[r2SCAN meta-GGA] amorphous In-Ga-Zn oxide (In:Ga:Zn = 4:2:3), O atom (bonded to 3 In; 3.94 Å from the defect) at interstitial H (charge +1; as a hydroxyl; nearest metals Zn at 2.3 Å, In at 2.6 Å, In at 2.6 Å, Zn at 2.6 Å and In at 3.0 Å) (remark: such values missed their lab check; a learned potential made the glass; the structure isn't a minimum in HSE06; includes a lasting rearrangement of the glass): ¹⁷O quadrupole coupling C_Q (eQV_zz/h) = 3.87 MHz, η_Q = 0.83
[HSE06 on r²SCAN geometries] low-density amorphous InGaZnO4 (5.24 g/cm³), O atom (bonded to 1 Ga and 3 Zn; 3.20 Å from the defect) at an O vacancy holding one H (charge -1; as H on metal; the missing O was bonded to 1 In and 2 Zn; nearest metals In at 1.7 Å, Zn at 1.8 Å, Zn at 1.9 Å, Zn at 2.5 Å and Zn at 3.2 Å) (remark: such values missed their lab check; a learned potential made the glass; metals trap two of the electrons, and in HSE06 such forms are almost never as stable as charge +1): ¹⁷O quadrupole coupling C_Q (eQV_zz/h) = -2.71 MHz
[HSE06 on r²SCAN geometries] amorphous In-Ga-Zn oxide (In:Ga:Zn = 1:2:1), O atom (bonded to 2 In and 1 Ga at 1.82 to 2.16 Å), defect-free, quenched sample 1 (remark: such values missed their lab check; a learned potential made the glass): ¹⁷O quadrupole coupling C_Q (eQV_zz/h) = 4.81 MHz
[r2SCAN meta-GGA] amorphous InGaZnO_x (In/Ga/Zn molar ratio 2/1/1), O atom (bonded to 3 In at 2.09 to 2.22 Å), melt-quench model no. 5, without defects (remark: such values missed their lab check; a learned potential made the glass): ¹⁷O quadrupole coupling C_Q (eQV_zz/h) = 3.79 MHz, η_Q = 0.60
[LAK on r²SCAN geometries] amorphous InGaZnO_x (In/Ga/Zn molar ratio 1/3/2), O atom (bonded to 1 Ga and 3 Zn; 3.66 Å from the defect) at interstitial H (charge +1; as a hydroxyl; nearest metals Zn at 2.2 Å, Zn at 2.4 Å, Ga at 2.4 Å, Zn at 2.5 Å and Zn at 2.5 Å) (remark: such values missed their lab check; a learned potential made the glass): ¹⁷O quadrupole coupling C_Q (eQV_zz/h) = -2.99 MHz
[r2SCAN meta-GGA] amorphous InGaZnO_x (In/Ga/Zn molar ratio 3/1/2), O atom (bonded to 1 In, 1 Ga and 1 Zn; 3.43 Å from the defect) at an O vacancy holding one H (charge -1; as H on metal; the missing O was bonded to 3 In; nearest metals In at 1.5 Å, In at 2.2 Å, Ga at 2.5 Å, In at 2.7 Å and In at 3.5 Å) (remark: such values missed their lab check; a learned potential made the glass; it may ionize in a larger cell; metals trap two of the electrons, and in HSE06 such forms are almost never as stable as charge +1; includes a lasting rearrangement of the glass): ¹⁷O quadrupole coupling C_Q (eQV_zz/h) = 3.05 MHz, η_Q = 0.73
[HSE06 on r²SCAN geometries] amorphous In-Zn oxide (In:Zn = 5:1), O atom (bonded to 3 In and 1 Zn; 3.16 Å from the defect) at interstitial H (charge -1; as H on metal; nearest metals In at 1.9 Å, In at 2.3 Å, Zn at 2.6 Å, Zn at 2.9 Å and In at 3.2 Å) (remark: such values missed their lab check; a learned potential made the glass; usually not the lowest form at this charge): ¹⁷O quadrupole coupling C_Q (eQV_zz/h) = 1.59 MHz